DFT results

r2SCAN+rVV10 predicts that ErZrSbO5 in P21/c has a formation energy of -3.13 eV per atom.
r2SCAN+rVV10 gives Bi2SbTe5 in P4/mmm a formation energy of -0.02 eV per atom.
r2SCAN+U predicts that GaRhO3 in R-3 (no spin) has a volume of 10.2 Å³ per atom.
r2SCAN+rVV10 predicts that Ag3SbO3 in P-31m has a volume of 14.5 Å³ per atom.
r²SCAN gives BaMgO2 (10-10) in P3121 an ionization energy of 3.29 eV.
r2SCAN+rVV10 predicts that Sc2Si2N4Se in P21 has a volume of 12.8 Å³ per atom.
r²SCAN gives Li4O in P-3m1 a volume of 13.5 Å³ per atom.
r²SCAN predicts that CoNi3O4 (001) in I4/mmm has a surface energy of 1.07 J/m².
r²SCAN predicts that Al4GeHfSb in Pmm2 has a density of 5.37 g/cm³, an energy above competing phases of 147 meV/atom, a cohesive energy of 4.06 eV/atom and a states at Fermi level of 0.25 per eV per atom.
r²SCAN gives N4Nb3 in C2/m a volume of 11.5 Å³ per atom.
r2SCAN+rVV10 gives BiMg2Se3F in P2/c (no spin) a density of 5.68 g/cm³ and a cohesive energy of 3.72 eV/atom.
r²SCAN gives TaRhZn in Cmcm a volume of 14.9 Å³ per atom.